First-principles data

At the PBEsol level, triclinic ordered Pt₅Si₀.₅Ge₀.₅ (P1̄) (remark: doubtful: it relaxed to a cell whose proportions differ from the given one's by over 8%) shows an average volume per atom of 15 Å^3/atom.